{"compound": "monoclinic SnAg6Ca2", "space_group": "C2/m, no. 12", "method": "r2SCAN", "small-sphere absorption in water over the 400–700 nm range [μm²/μm³]": 25, "small-sphere absorption in water over the 700–1350 nm range [μm²/μm³]": 3.8}
{"compound": "tetragonal RhNiScSi2", "space_group": "I-4m2, no. 119", "method": "r2SCAN", "small-sphere absorption in water over the 400–700 nm range [μm²/μm³]": 20, "small-sphere absorption in water over the 700–1350 nm range [μm²/μm³]": 5.1}
{"compound": "monoclinic Au8MgGe2", "space_group": "C2/m, no. 12", "method": "r2SCAN", "small-sphere absorption in water over the 400–700 nm range [μm²/μm³]": 16, "small-sphere absorption in water over the 700–1350 nm range [μm²/μm³]": 2.6}
{"compound": "orthorhombic Hf2BaN3", "space_group": "Immm, no. 71", "method": "r2SCAN", "small-sphere absorption in water over the 400–700 nm range [μm²/μm³]": 12, "small-sphere absorption in water over the 700–1350 nm range [μm²/μm³]": 12}
{"compound": "rhombohedral SnIn5", "space_group": "R32, no. 155", "method": "r2SCAN", "small-sphere absorption in water over the 400–700 nm range [μm²/μm³]": 3.4, "small-sphere absorption in water over the 700–1350 nm range [μm²/μm³]": 0.83}
{"compound": "orthorhombic Ga2Rh", "space_group": "Pnma, no. 62", "method": "r2SCAN", "small-sphere absorption in water over the 400–700 nm range [μm²/μm³]": 11, "small-sphere absorption in water over the 700–1350 nm range [μm²/μm³]": 4.6}
{"compound": "tetragonal ScNdGe", "space_group": "I4/mmm, no. 139", "method": "r2SCAN", "small-sphere absorption in water over the 400–700 nm range [μm²/μm³]": 16, "small-sphere absorption in water over the 700–1350 nm range [μm²/μm³]": 4.4}
{"compound": "NbNi6Ga", "space_group": "P4/mmm", "method": "r2SCAN", "small-sphere absorption in water over the 400–700 nm range [μm²/μm³]": 11, "small-sphere absorption in water over the 700–1350 nm range [μm²/μm³]": 2.3}
{"compound": "orthorhombic AlWZr", "space_group": "Imma, no. 74", "method": "r2SCAN", "small-sphere absorption in water over the 400–700 nm range [μm²/μm³]": 15, "small-sphere absorption in water over the 700–1350 nm range [μm²/μm³]": 4.1}
{"compound": "Zr2Ni3Si", "space_group": "R-3m", "method": "r2SCAN", "small-sphere absorption in water over the 400–700 nm range [μm²/μm³]": 14, "small-sphere absorption in water over the 700–1350 nm range [μm²/μm³]": 3.9}
{"compound": "CuSnAs2", "space_group": "Pmn21", "method": "r2SCAN", "small-sphere absorption in water over the 400–700 nm range [μm²/μm³]": 16, "small-sphere absorption in water over the 700–1350 nm range [μm²/μm³]": 9.4}
{"compound": "B2 GaIr", "method": "r2SCAN", "small-sphere absorption in water over the 400–700 nm range [μm²/μm³]": 14, "small-sphere absorption in water over the 700–1350 nm range [μm²/μm³]": 6.3}
{"compound": "orthorhombic Mo3Ta", "space_group": "Cmmm, no. 65", "method": "r2SCAN", "small-sphere absorption in water over the 400–700 nm range [μm²/μm³]": 10, "small-sphere absorption in water over the 700–1350 nm range [μm²/μm³]": 3.9}
{"compound": "orthorhombic PdTi3N", "space_group": "Cmcm, no. 63", "method": "r2SCAN", "small-sphere absorption in water over the 400–700 nm range [μm²/μm³]": 17, "small-sphere absorption in water over the 700–1350 nm range [μm²/μm³]": 4.8}
{"compound": "Y2Au6Si3", "space_group": "P-62m", "method": "r2SCAN", "small-sphere absorption in water over the 400–700 nm range [μm²/μm³]": 20, "small-sphere absorption in water over the 700–1350 nm range [μm²/μm³]": 4.2}
{"compound": "tetragonal AlCu3Pt4", "space_group": "I4/mmm, no. 139", "method": "r2SCAN", "small-sphere absorption in water over the 400–700 nm range [μm²/μm³]": 16, "small-sphere absorption in water over the 700–1350 nm range [μm²/μm³]": 5.2}
{"compound": "orthorhombic Ga3IrBa", "space_group": "Imma, no. 74", "method": "r2SCAN", "small-sphere absorption in water over the 400–700 nm range [μm²/μm³]": 13, "small-sphere absorption in water over the 700–1350 nm range [μm²/μm³]": 3.7}
{"compound": "tetragonal NiZr5", "space_group": "P4/mmm, no. 123", "method": "r2SCAN", "small-sphere absorption in water over the 400–700 nm range [μm²/μm³]": 16, "small-sphere absorption in water over the 700–1350 nm range [μm²/μm³]": 4.0}
{"compound": "orthorhombic Pd6B", "space_group": "Fddd, no. 70", "method": "r2SCAN", "small-sphere absorption in water over the 400–700 nm range [μm²/μm³]": 19, "small-sphere absorption in water over the 700–1350 nm range [μm²/μm³]": 4.7}
{"compound": "tetragonal MnEuNH2", "space_group": "P4/mmm, no. 123", "method": "r2SCAN", "small-sphere absorption in water over the 400–700 nm range [μm²/μm³]": 24, "small-sphere absorption in water over the 700–1350 nm range [μm²/μm³]": 9.6}
{"compound": "SmGa6", "space_group": "P4/nbm", "method": "r2SCAN", "small-sphere absorption in water over the 400–700 nm range [μm²/μm³]": 8.1, "small-sphere absorption in water over the 700–1350 nm range [μm²/μm³]": 2.6}
{"compound": "Rh2Zn3Sn2", "space_group": "P63/mmc", "method": "r2SCAN", "small-sphere absorption in water over the 400–700 nm range [μm²/μm³]": 20, "small-sphere absorption in water over the 700–1350 nm range [μm²/μm³]": 7.5}
{"compound": "orthorhombic Au2Pd8B", "space_group": "Imm2, no. 44", "method": "r2SCAN", "small-sphere absorption in water over the 400–700 nm range [μm²/μm³]": 17, "small-sphere absorption in water over the 700–1350 nm range [μm²/μm³]": 4.7}
{"compound": "tetragonal AlPt2SrSi", "space_group": "I-4m2, no. 119", "method": "r2SCAN", "small-sphere absorption in water over the 400–700 nm range [μm²/μm³]": 27, "small-sphere absorption in water over the 700–1350 nm range [μm²/μm³]": 4.1}